Simulation summary

zinc blende GeSi, Rh$_\text{Si}$ center
functional: r2SCAN with HSE06 band edges
remark: unreliable, as a larger cell changes the relaxation energy greatly
average vibrational quantum for electron capture by a centre of charge +1: 28 meV